Q: What does r²SCAN give for Cd2(CN2)F2 in C2/m?
A: The electron mass parallel to the b-axis is 0.59 m_0, the effective electron mass at 14° to the a* axis is 0.61 m_0 and the electron m* at 14° relative to the c axis is 0.83 m_0.